RbTaSI2Cl2 (C2, no. 5) | DFT-PBEsol (remark: doubtful: the cell and its end members may not have kept one structure) | energy of mixing from RbTaSCl4 and RbTaSI4 in the C2 structure: 7.574 meV/atom